Calculated properties

At the OFR2 level, RhMn5 [P-62m] shows a density of states within about 0.2 eV of the Fermi level of 1.241 states/eV per atom. According to HSE06, the Fe3Zr2Si (10-10) surface [P63/mmc] (t_film = 8.5 Å) (remark: doubtful: it includes the strain energy of another functional's geometry) has a surface energy of 2.1 J/m². At the r2SCAN level, a substitutional S impurity at the Br site in AuCuRb2Cl2Br4 [I4/mmm] (on 1 of 12 sublattice sites) shows a substitution energy of 1.9 eV. According to r2SCAN, a neutral In vacancy (site 1 of 3) in Al2Ga2In3As7 [P1] (28-atom supercell, referenced to the pure elements) (remark: doubtful) has a formation energy of 3.8 eV. According to HSE06, the LuRb3F6 (010) surface [C2/m] (t_film = 13.1 Å) has an electron affinity of 1.4 eV. According to rev-vdW-DF2, the (11-20) surface of LaZrNi2Ge2 [P-3m1] (6.3 Å film) has a work function of 4.1 eV. At the SCAN+rVV10 level, a neutral Ag-on-Bi antisite defect in Cs4Ag2PBi [Amm2] (32-atom supercell, referenced to the pure elements) (remark: doubtful: it includes the strain energy of another functional's geometry) shows a formation energy of 2.6 eV. In the lab, undoped Sb2Te3 (rhombohedral, R-3m) shows a band gap of 0.3 eV. According to r2SCAN+D3(BJ), a substitutional Ag impurity at the Sb site in rhombohedral antimony telluride [R-3m] (on 1 of 14 sublattice sites) has a theoretical widest gap near the Fermi level of 0.508 eV and a theoretical gap between filled and empty levels of 0.000 eV. According to PBEsol, the (110) surface of TiMnPtAl [F-43m] (4.2 Å film) (remark: doubtful) has a net magnetic moment of 0.5 μB per atom. According to HSE06, a substitutional Au impurity at the Pd site (13-fold site) in ZnPd2Zr3 [P4mm] (on 1 of 8 sublattice sites) has a substitution energy of 0.5 eV. According to HSE12s, TiAgIn [P63/mmc] has a density of states within about 0.2 eV of the Fermi level of 0.571 states/eV per atom. At the r2SCAN+D3(BJ)-ATM level, the In5P4Sb (010) surface [Cm] (t_film = 4.2 Å) shows a theoretical band gap of 1.9 eV. According to WC, CdPb2TeSe2 [C2] has a volume of 28 Å³ per atom. According to WC, a neutral Ti vacancy in AlTi2Sr3O9 [P-3m1] (45-atom supercell, referenced to the pure elements) (remark: doubtful: it includes the strain energy of another functional's geometry) has a formation energy of 16.1 eV. According to HISS, a neutral N-on-C antisite defect (site 2 of 3) in Hf8C4N3 [C2/m] (periodic cell with 30 atoms) has a density of states within about 0.4 eV of the Fermi level of 0.167 states/eV per atom. At the LDA level, Zr3HfSe12 [Cm] (remark: doubtful: it includes the strain energy of another functional's geometry) shows a formation energy of -1.1 eV per atom.